Relaxed structures from a DFT study of a free-standing (010) film of 6 cation layers cut from antipolar orthorhombic (Pbca) Hf0.5Zr0.5O2; indexed on a 10.0 × 5.2 × 5.1 Å cell, Hf and Zr in alternate planes, bare

They can include metastable forms, forms that only their symmetry keeps from distorting, and reference structures, such as a clean host or a free molecule. Many lattices were held, and may come from another functional. Learned potentials proposed many of the starting structures, and made any amorphous part.

A film (12 Hf, 48 O and 12 Zr atoms), relaxed in r2SCAN+rVV10:
72
Lattice="5.0634 0 0 0 10.0227 0 0 0 28.8" pbc="T T F"
O 2.594 2.624 6.984
O 5.038 4.858 6.975
O 4.989 7.635 6.983
O 2.545 9.869 6.975
Zr 3.806 3.758 7.996
Zr 3.777 8.77 7.997
Hf 1.764 1.252 8.146
Hf 0.756 6.263 8.146
O 0.206 2.521 8.908
O 2.345 4.997 8.927
O 2.315 7.533 8.908
O 0.175 10.009 8.928
O 2.746 0.02 9.561
O 2.697 2.513 9.594
O 4.838 5.032 9.561
O 4.887 7.525 9.594
Hf 1.25 3.757 10.436
Hf 1.27 8.768 10.437
Zr 4.158 1.253 10.467
Zr 3.426 6.265 10.467
O 0.792 0.52 11.429
O 4.684 3.026 11.447
O 1.729 5.531 11.429
O 2.9 8.037 11.448
O 3.326 0.581 12.249
O 2.117 3.011 12.177
O 4.258 5.593 12.249
O 0.404 8.023 12.177
Hf 1.594 1.262 13.208
Zr 3.78 3.758 13.174
Hf 0.927 6.273 13.208
Zr 3.804 8.769 13.174
O 0.185 2.534 14.136
O 2.336 7.545 14.137
O 0.167 0.005 14.192
O 2.354 5.017 14.192
O 2.679 0.006 14.61
O 2.699 2.531 14.645
O 4.906 5.017 14.61
O 4.885 7.543 14.645
Zr 4.121 1.259 15.604
Hf 1.257 3.76 15.6
Zr 3.464 6.27 15.604
Hf 1.264 8.771 15.6
O 0.791 0.54 16.581
O 4.658 3.04 16.585
O 1.731 5.551 16.581
O 2.926 8.051 16.586
O 2.141 2.975 17.312
O 0.38 7.987 17.312
O 3.326 0.538 17.402
O 4.259 5.55 17.402
Hf 1.63 1.237 18.346
Zr 3.77 3.737 18.337
Hf 0.892 6.249 18.346
Zr 3.815 8.748 18.337
O 0.231 -0.001 19.24
O 0.172 2.495 19.192
O 2.29 5.01 19.239
O 2.35 7.507 19.193
O 2.709 2.498 19.877
O 4.897 4.98 19.871
O 4.876 7.51 19.877
O 2.688 9.992 19.871
Zr 4.306 1.229 20.711
Hf 1.27 3.74 20.734
Zr 3.279 6.241 20.711
Hf 1.252 8.751 20.734
O 0.075 2.631 21.811
O 2.473 4.82 21.824
O 2.446 7.641 21.812
O 0.05 9.833 21.825
